We ran HISS on an O vacancy with added 2 H near the interface of amorphous Al2O3 on amorphous SiO2 (0.5 Å into the amorphous SiO2 from interface 1) (remark: one site in one model; one charge is only metastable; includes a wider rearrangement of the stack; the same calculation in HSE06 missed its lab check) and found that its transition level above valence band of amorphous Al2O3 (0/-1) is 6.59 eV. When interstitial C near the a-Al2O3/a-InGaZn4O7 interface (1.3 Å into the amorphous Al2O3 from interface 2, bonded to 2 O + 1 Zn at charge +2, bonded to 1 Al + 1 In + 2 O at charge 0) is calculated with hybrid DFT (HSE06) (remark: one site in one model; one charge is only metastable; includes a wider rearrangement of the stack; not converged with the cell's size; its depth differs with its charge; this method missed its lab check), the transition level above valence band of amorphous Al2O3 (+2/0) is 2.86 eV and the transition level below conduction band of amorphous Al2O3 (+2/0) is 2.58 eV.